MACE-MPA-0 (machine-learned potential) run on ZnCdMg2Te4 [Cm], -1.5% uniaxial strain parallel to [001] finished: strain energy per atom = 0.903 meV/atom, σ (uniaxial, tension positive) = -0.567 GPa
PET-OMAD-S (machine-learned potential) run on Ni7Mo6 [R-3m], +1% uniaxial strain parallel to [1-100] finished: strain energy per atom = 0.964 meV/atom, σ (uniaxial, tension positive) = 2.548 GPa
DFT (PBEsol) run on ordered Si0.5Ge0.4Sn0.1 [Imm2], +2.4% [001] uniaxial strain, lateral dimensions fixed finished: strain energy per atom = 4.781 meV/atom, σ (uniaxial, tension positive) = 2.952 GPa
MACE-MPA-0 (machine-learned potential) run on PdCo4Sc5 [P4/mmm], (001) plane strained biaxially by -3%, remaining dimensions unchanged finished: strain energy per atom = 26.61 meV/atom, mean biaxial stress (tension positive) = -9.639 GPa
r2SCAN+rVV10 run on GeAs4STe6 [P-3m1], (0001)-plane biaxial strain: +1% finished: strain energy per atom = 1.688 meV/atom, mean biaxial stress (tension positive) = 1.008 GPa
PET-OMat-S (machine-learned potential) run on Hg4Cd2S3Se3 [P3m1], (0001) plane strained biaxially by +3.6%, remaining dimensions unchanged finished: strain energy per atom = 22.08 meV/atom, mean biaxial stress (tension positive) = 3.156 GPa
DFT (PBEsol) run on ordered SnS0.2Te0.8 [R3m], (11-20)-plane biaxial strain: +3% finished: strain energy per atom = 10.77 meV/atom, mean biaxial stress (tension positive) = 1.888 GPa
Stillinger-Weber (force field) run on ordered CdS0.8Se0.2 [R3m], (0001)-plane biaxial strain: -1% finished: strain energy per atom = 2.078 meV/atom, mean biaxial stress (tension positive) = -1.351 GPa
PET-MAD-S 1.6 (machine-learned potential) run on Bi2Sc6SbTe3 [C2/m], (001)-plane biaxial strain: -4.5% finished: strain energy per atom = 31.62 meV/atom, mean biaxial stress (tension positive) = -4.499 GPa
PET-OMat-S (machine-learned potential) run on K2CaSe2 [P-3m1], (10-10)-plane biaxial strain: +1.6% finished: strain energy per atom = 1.405 meV/atom, mean biaxial stress (tension positive) = 0.406 GPa
PET-OMat-S (machine-learned potential) run on ordered In0.5Ga0.5P [P3m1], (0001)-plane biaxial strain: +0.75% finished: strain energy per atom = 1.162 meV/atom, mean biaxial stress (tension positive) = 1.067 GPa
SevenNet-l3i5 (machine-learned potential) run on CoVSi [Pnma], [100], [010] shear strain component = +5.4% finished: strain energy per atom = 11.22 meV/atom, shear component of the stress tensor = 5.508 GPa
DFT (PBEsol) run on Tl3Pu [Pm-3m], (111) plane strained biaxially by +4.5%, remaining dimensions unchanged (remark: doubtful) finished: strain energy per atom = 37.73 meV/atom
MACE-MPA-0 (machine-learned potential) run on BaSrMg2Si2 [P4mm], -2.4% uniaxial strain along [100] finished: strain energy per atom = 3.344 meV/atom, σ (uniaxial, tension positive) = -1.617 GPa
MACE-MPA-0 (machine-learned potential) run on RhV [Cmmm], -2.25% uniaxial strain parallel to [010] finished: strain energy per atom = 4.752 meV/atom, σ (uniaxial, tension positive) = -4.976 GPa
CHGNet 0.3.0 (machine-learned potential) run on Nb2TiMo [P4/mmm], -0.5% uniaxial strain along [001] finished: strain energy per atom = 0.090 meV/atom, σ (uniaxial, tension positive) = -0.328 GPa